Computed values

## ordered Ba0.25Sr0.75O2 (space group Imm2, orthorhombic)
DFT-PBEsol results
average ε∞: 2.926
direction-averaged n(0): 1.710